Simulation summary

[r²SCAN] olivine-type LiMgO4P: ΔE(VB1–VB2) = 0.00 eV
[r2SCAN+rVV10] C8H14K2O12 (P21/c): hole mass along the b-axis = 4.2 mₑ, effective mass of holes in the c direction = 10 mₑ
[r2SCAN shifted to the HSE06 gap] CuNdSSe2Sr (Cmcm): refractive index extrapolated to infinite wavelength = 2.55, high-frequency dielectric constant = 6.51, n(589 nm) = 2.77, long-wavelength refractive-index anisotropy = 0.075, birefringence at 589 nm = 0.078, photon energy at which the direct absorption coefficient reaches 1 μm⁻¹ = 2.47 eV
[r²SCAN] Hf2MoRu (P4/mmm): volume-specific absorption cross-section σ_abs/V of a small sphere in H₂O (400–700 nm) = 15 μm²/μm³, volume-specific absorption cross-section σ_abs/V of a small sphere in H₂O (700–1350 nm) = 6.0 μm²/μm³
[r²SCAN] La2Ni2Sn (Cmmm): elastic tensor component C44 = 29.6 GPa, elastic tensor component C55 = 22.3 GPa, elastic tensor component C66 = 38.7 GPa
[r²SCAN] AlAuV (P4/nmm): bulk modulus K = 120 GPa
[r2SCAN+rVV10] NaP3Sn3 (Pmc21): distance to the convex hull = 16 meV atom⁻¹, cohesive energy of the solid = 3.38 eV/atom, D_calc = 4.25 g cm⁻³, energy of formation including the spin-orbit interaction = -0.211 eV/atom
[r²SCAN] La6Sc2Mg (C2/m): La 5d partial density of states at the Fermi level per eV per La atom = 1.17, La 4f partial density of states at the Fermi level per eV per La atom = 0.12, Sc 3d partial density of states at the Fermi level per eV per Sc atom = 1.10